Simulation summary

With optB88-vdW//r²SCAN+rVV10, we obtain for the reaction butanal → C4H7O* + H* (as an enolate) on amorphous WO3 surface bearing 4.1 OH groups per square nanometer, a model of the native oxide on W metal (1.46 nm² supercell) (remark: r2SCAN+rVV10 missed its lab check on barriers; a lower path may exist; one patch of a glass that a learned potential made) an activation energy Ea referenced to the adsorbed state of 1.35 eV and an ETS relative to the separated reactants of 0.18 eV.
Calculations on the decomposition of surface-bound Al(CH3)Cl2 to surface-bound Al(CH3)Cl and chlorine adatom on Rh(211) with r²SCAN+rVV10//rev-vdW-DF2 (remark: the same calculation in rev-vdW-DF2 missed its lab check; the slab's lower magnetic state isn't used) yield an energy barrier for the surface reaction from the adsorbed initial state of 0.05 eV and a TS energy vs. gas-phase reactant of -3.25 eV.
With ωB97X-D3(BJ), we obtain for gaseous SiHBr⁻ (doublet, anion of: bromosilylene) a harm. freq. (mode 1/3, ascending) of 300 cm^-1, a harm. freq. (mode 2/3, ascending) of 716 cm^-1 and a harm. freq. (mode 3/3, ascending) of 1940 cm^-1.
Calculations on the Ir(111) surface carrying 11.8 adsorbed bromine atoms per nm², with no termination before adsorption (0.76 nm² surface cell) with RPBE//r²SCAN+rVV10 (remark: a rebuilt layer, which a real surface needn't reach; r2SCAN+rVV10 missed its lab check on level shifts) yield a Φ of 6.02 eV and a ΔΦ relative to the unmodified surface of 0.66 eV.
With harmonic transition-state theory on rev-vdW-DF2, we obtain for the reaction Mo((CH3)3CN)2(N(CH3)2)(NH2)* → Mo((CH3)3CN)2(NH2)* + N(CH3)2* on Mo/N-terminated β-Mo2N(001) (remark: this method missed its lab check on barriers; the program warned about an electronic state) a log10 of the forward rate coefficient in s⁻¹ at 200 °C of 1.0, a log10 of the forward rate coefficient in s⁻¹ at 300 °C of 3.2, a log10 of the forward rate coefficient in s⁻¹ at 400 °C of 4.8 and a log₁₀(k_−1/s⁻¹), reverse step, per site with θ = 1 for each reacting adsorbate, T = 300 °C of 7.8.
With r²SCAN+rVV10, we obtain for monoclinic Hf0.5Zr0.5O2 (P21/c) alloyed with Ga and Ta at 12.5% and 12.5% of the metal sites, respectively (σ = 0, single SQS configuration, Hf12Zr12Ga4Ta4O64) (remark: not checked against measurements) a polycrystalline bulk modulus in the Hill approximation of 202 GPa and an isotropic aggregate shear modulus, (GV + GR)/2 of 86 GPa.
With r²SCAN-D4//ωB97X-D3(BJ), we obtain for the gas-phase dissociative electron attachment e⁻ + SnCl3(OiPr) → SnCl2(OiPr)⁻ + Cl (remark: not checked against measurements) a thermochemical threshold at 0 K of -0.18 eV.
Calculations on the gas-phase reaction Ti(N(CH3)2)4 → Ti(CH3NCH2)(N(CH3)2)2 + HN(CH3)2 with rev-vdW-DF2//PBE0-D3(BJ) (remark: not checked against measurements) yield a heat of reaction, ΔH, at 298 K of 206.5 kJ/mol.
With PBE0-D3(BJ)//ωB97X-D3(BJ), we obtain for the gas-phase dissociative ionization e⁻ + BH3(NMe3) → BH3⁺ + NMe3 + 2 e⁻ (remark: not checked against measurements) a thermochemical threshold at 0 K of 13.34 eV.
With HSE06 on r²SCAN geometries, we obtain for a Zn atom (bonded to 4 O; 2.66 Å from the defect) at an O vacancy holding two H (charge +2; as one H on metal and a hydroxyl; the missing O was bonded to 3 In and 1 Ga; nearest metals Ga at 1.8 Å, In at 2.3 Å, In at 2.3 Å, In at 2.3 Å and In at 3.5 Å) in amorphous In-Ga-Zn oxide (In:Ga:Zn = 5:1:3) (remark: such values missed their lab check; a learned potential made the glass; the sign means little, as η is near 1) a ⁶⁷Zn quadrupole coupling constant (C_Q) of -18.0 MHz.
Calculations on interstitial Cl in ScSi [Cmcm] with LAK + defect scattering theory (remark: not checked against measurements) yield a direction-averaged residual resistivity per atomic percent in the dilute limit of 31.7 μΩ cm per at.%.
Calculations on a Cl atom (bonded to Al; accepting 2 H bonds from O) of intact adsorbed AlMe2Cl on (101) surface of α-cristobalite SiO2 with a single-silanol density of 4.9 nm⁻² (coverage = 0.61/nm2) with HSE06 ΔSCF on r²SCAN+rVV10 geometries (remark: its lab check passed, but had no case like this) yield a Cl 2p3/2 binding energy (referenced to the vacuum level of the adsorbate-free surface, calibrated to one measured line) of 204.60 eV.
Calculations on an In atom (neighbours O at 2.12, 2.12, 2.15, 2.16 and 2.23 Å; nearest metal Zn at 3.19 Å; 3.91 Å from the defect) at an O vacancy holding one H (charge 0; as H on metal; the missing O was bonded to 1 In and 2 Zn; nearest metals Zn at 1.8 Å, In at 1.9 Å, Zn at 2.1 Å, Zn at 2.5 Å and Zn at 3.2 Å) in InGaZnO4 (amorphous, low density, 5.24 g/cm³) with HSE06 on r²SCAN geometries (remark: not checked against measurements; a learned potential made the glass; this method's Ga and In couplings were 30 to 70% too small in two measured radicals; the isotropic part lacks core polarization; this form is never the stable one in HSE06) yield an isotropic hyperfine parameter a for In-115 of 62.4 MHz, a weakest principal hyperfine coupling to the indium-115 nucleus of 60.4 MHz, a principal value of A(¹¹⁵In) with the second-largest magnitude of 60.6 MHz and a principal hyperfine parameter Aii of ¹¹⁵In (largest in magnitude) of 66.1 MHz.
With DFT-PBEsol, we obtain for polar orthorhombic HfO2 (space group 29) with cation-site Mg at 3.12% and compensating O vacancies on 1.56% of the O sublattice (lattice-matched to the polar phase's (111) plane under +2% biaxial strain, own minimum-energy orientation, cation disorder from a single Hf31MgO63 SQS) (remark: not checked against measurements) a ΔE relative to the polar Pca2_1 film of 0.0 meV per formula unit.
With BEEF-vdW on rescaled rev-vdW-DF2 geometries, we obtain for Hf in place of one Mo atom in the top plane of the stepped Mo(321) surface (remark: the same calculation in rev-vdW-DF2 missed its lab check on pure metals) a formation energy of substitutional Hf on the Mo site (referenced to the elemental solids) of -0.86 eV and a ΔE_seg (this site minus the equivalent site at 4.0 Å depth) of -0.44 eV.
Calculations on a Ga atom (bonded to 5 O at 1.85 to 1.97 Å) in amorphous In-Ga-Zn oxide (In:Ga:Zn = 2:3:1) (defect-free, quenched sample 2) with DFT-r2SCAN (remark: such values missed their lab check; a learned potential made the glass; the sign means little, as η is near 1) yield a ⁷¹Ga quadrupolar coupling constant C_Q of 8.7 MHz and an asymmetry ηQ of the quadrupole coupling tensor of 0.94.
Calculations on an O atom (bonded to 3 Ga; to 3 Ga and 1 Zn without the defect; 2.71 Å from the defect) at an O vacancy holding one H (charge -1; as H on metal; the missing O was bonded to 3 Ga and 1 Zn; nearest metals Ga at 2.0 Å, Ga at 2.2 Å, Ga at 2.4 Å, Zn at 2.4 Å and Ga at 3.0 Å) in a-InGaZnO (In:Ga:Zn = 1:3:2) with LAK on r²SCAN geometries (remark: such values missed their lab check; a learned potential made the glass; it may ionize in a larger cell; metals trap two of the electrons, and in HSE06 such forms are almost never as stable as charge +1; includes a lasting rearrangement of the glass; the sign means little, as η is near 1) yield a ¹⁷O C_Q of -3.35 MHz.
With ωB97M-V/C-PCM//B3LYP-D4, we obtain for silicon–nitrogen bond rupture in a cluster model of polysilazane or hydrogen-rich nitride, SiH3-NHSiH3, on reaction with the OH⁻ anion in aqueous media (microsolvated by 3 extra waters, 1 mol/L etchant, associative route, not the most favorable path found) (remark: this method missed its lab check; the vibrations don't confirm a saddle; ωB97M-V's Si-N barriers are far below those from measured etch rates) a Δ‡G at 25 °C (greatest increase from the reactants or any preceding local minimum) of 49.6 kJ/mol.
With LDA on r²SCAN+rVV10 geometries, we obtain for the NiAl/AlN/NiAl stack in short circuit ((0001)-oriented wurtzite film, Ni-terminated (001) electrodes) (thickness = 8 cation planes, misfit strain applied to the CsCl-type NiAl electrodes, abrupt interfaces and a single domain assumed) (remark: the same calculation in r2SCAN+rVV10 missed its lab check; the electrode is strained by up to 6.0%; includes any change in the interface's bonding) an electron barrier with polarization pointing away from the electrode minus that with it pointing toward the electrode of 0.59 eV.
Calculations on the gas-phase reaction NbCl4I → NbCl4 + I with r²SCAN-D4//PBE0-D3(BJ) (remark: not checked against measurements) yield a bond dissociation energy at 298 K (as an enthalpy) of 159.6 kJ/mol.
With ωB97M-V//ωB97X-D3(BJ), we obtain for gaseous AlF(NH2)2 (name: diamidofluoroaluminium) (remark: the ion is at best metastable) an Al 3p component of the MO hosting the attached electron after geometry relaxation of the anion of 27 %, an Al 3s component of the MO hosting the attached electron after geometry relaxation of the anion of 27 %, a N 2p component of the MO hosting the attached electron after geometry relaxation of the anion of 11 %, a fraction of the relaxed anion's excess-electron orbital outside the occupied free-atom shells of 26 % and an RMS radius of the excess-electron orbital in the relaxed anion of 2.7 Å.
Calculations on the reaction [C4H10O3P]H* + MoO2Cl2 → [C4H10O3P]MoOCl2(OH)* at a full inhibitor layer of butylphosphonic acid (bound by BuPO3H2 → PC4H10O3* + ½ H2; 5.4 per nm²) on bare W(110) (1.48 nm² cell, gas at 10 Pa) with transition-state theory on r²SCAN+rVV10 (remark: not checked against measurements; the adsorbed precursor is ionized, so this holds only at about one per cell; the product can fall back, so it assumes a further step that takes 1 s; with estimated vibrations) yield a log10 of the net turnover frequency in s⁻¹ at 250 °C, neglecting competing reactions of -7.6, a log10 of the net turnover frequency in s⁻¹ at 400 °C, neglecting competing reactions of -9.1 and a log10 of the net turnover frequency in s⁻¹ at 550 °C, neglecting competing reactions of -10.0.
Calculations on HfCl4 adsorbed on a full inhibitor layer of butylamine (bound by BuNH2 → C4H11N*; 1.7 per nm²) on amorphous Si3N4 surface with 4.3 NH2 nm⁻² and 4.3 NH nm⁻² (1.16 nm² supercell) with r²SCAN+rVV10 (remark: one patch of a glass that a learned potential made; the slab has a lower form) yield a shortest distance from the molecule's Cl to the surface's H of 2.21 Å, a shortest distance from the molecule's Hf to the surface's N of 2.34 Å, a z(Hf, precursor) − z(top heavy atom, undisturbed layer) of -1.3 Å and a net Bader charge of the adsorbed molecule of -0.17 e.
With HSE06 ΔSCF on r²SCAN+rVV10 geometries, we obtain for a Cl atom (bonded to Ga of the surface) of reacted SiCl4 (split into Cl3Si (on As) and Cl (on Ga)) on clean (110) surface of GaAs (coverage = 0.74/nm2) (remark: not checked against measurements; other products may be lower) a Cl 2p3/2 BE shift (reference: Cl attached to Si in SiCl4 vapor) of -3.90 eV.
Calculations on SiH2Cl2 adsorbate on a fluorinated wurtzite-type ZnO(10-10) slab, 11.9 F atoms/nm² (coverage 0.75 per nm², reacted: split into SiH2FCl (with F from the surface, unbound) and Cl (on Zn), 1 Si-Cl bond opened) with ωB97M-V//r²SCAN+rVV10 (remark: not checked against measurements; the surface is metastable, as it has a lower form; other products may be lower) yield an energy change on reactive adsorption of the gas-phase molecule (negative if exothermic) of -1.47 eV.
With transition-state theory with Eckart tunneling on ωB97M-V//ωB97X-D3(BJ), we obtain for the gas-phase ligand exchange RhCl(CO)2 + SiH2I2 → RhI(CO)2 + SiH2ClI (remark: not checked against measurements; overstated, as the saddle lies below the reactants) a base-10 logarithm of the limiting high-pressure rate constant k∞ in cm³ molecule⁻¹ s⁻¹ at 100 °C of -9.7, a base-10 logarithm of the limiting high-pressure rate constant k∞ in cm³ molecule⁻¹ s⁻¹ at 200 °C of -10.0, a base-10 logarithm of the limiting high-pressure rate constant k∞ in cm³ molecule⁻¹ s⁻¹ at 300 °C of -10.8 and a base-10 logarithm of the limiting high-pressure rate constant k∞ in cm³ molecule⁻¹ s⁻¹ at 400 °C of -11.5.
With DD-r²SCAN, we obtain for substitutional rhodium on the gallium site (RhGa) in wurtzite GaN [#186] (spin state with total moment 1 μB for defect charge +1 and 2 μB for defect charge 0) (remark: such values missed their lab check) an Eem for electron capture at q = +1 (vertical, if radiative) of 1.47 eV, a vertical electron photoionization energy of the defect in charge state 0 of 2.70 eV, a vertical emission energy for radiative capture of a hole by the defect in charge state 0 of 0.99 eV and a vertical excitation energy from the VBM to the defect level, initial charge state +1 of 2.22 eV.
With DD-RSH-CAM, we obtain for substitutional niobium on the germanium site (NbGe) in ordered Ge0.25Si0.75 [#115] (alloy with an ordered atomic arrangement) (remark: this method missed its lab check on levels) a ZPL for capture of a valence-band hole (initial charge state -1) of 0.52 eV, a reorganization energy for hole capture by the q = -1 defect of 0.05 eV, a PL band maximum ħω_max for radiative capture of a VBM hole in charge state -1 of 0.47 eV and a spectral width of the emission at room temperature (h⁺ capture, initial q = -1) of 0.12 eV.
With CCSD(T)//ωB97X-D3(BJ), we obtain for gaseous SnMe(CF3) (name: methyl(trifluoromethyl)tin) (remark: not checked against measurements) a vertical IE of 9.10 eV, an adiabatic ionisation energy of 8.67 eV, a vertical electron affinity (VEA) of 1.38 eV, an AEA of 1.50 eV and an anion VDE of 1.57 eV.
With harmonic transition-state theory on optB88-vdW//rev-vdW-DF2, we obtain for the dissociation of SiIN(C(CH3)(NCH3))(CH3)* into Me-amd* and SiI* on Ni/Si-terminated NiSi(111) (Me-amd: N,N'-dimethylacetamidinate) (remark: the same calculation in rev-vdW-DF2 missed its lab check on barriers; the surface itself rearranges; a lower path, on which other bonds change too, may exist) a log10 of the forward rate coefficient in s⁻¹ at 200 °C of 7.1, a log10 of the forward rate coefficient in s⁻¹ at 300 °C of 8.0, a log10 of the forward rate coefficient in s⁻¹ at 400 °C of 8.6 and a log₁₀(k_−1/s⁻¹), reverse step, per site with θ = 1 for each reacting adsorbate, T = 300 °C of 1.2.
With scalar-relativistic r²SCAN, we obtain for an isolated pair of neutral Re and Bi atoms (lowest electronic state found) a HOMO energy at 0.45 Å of -3.53 eV, a HOMO energy at 0.5 Å of -2.45 eV, a HOMO energy at 0.6 Å of -4.72 eV, a HOMO energy at 0.7 Å of -4.86 eV, a HOMO energy at 0.8 Å of -4.90 eV and a HOMO energy at 0.9 Å of -5.04 eV.
With DFT-r2SCAN, we obtain for Se on Si's site next to interstitial H in diamond cubic Si [Fd-3m] (net spin 0 μB at charge +1 and 1 μB at charge 0) (remark: depends on the cell's size; such values missed their lab check) a Franck–Condon shift dFC in charge state +1, from the geometry of charge state 0 of 0.02 eV, an electron–phonon coupling strength (Huang–Rhys factor) in charge state +1, from the geometry of charge state 0 of 0.95, an effective vibrational quantum ħΩ at charge +1 along the generalized coordinate Q between charge states +1 and 0 of 25 meV, a Franck–Condon shift dFC in charge state 0, from the geometry of charge state +1 of 0.02 eV, an electron–phonon coupling strength (Huang–Rhys factor) in charge state 0, from the geometry of charge state +1 of 0.87 and an effective vibrational quantum ħΩ at charge 0 along the generalized coordinate Q between charge states +1 and 0 of 23 meV.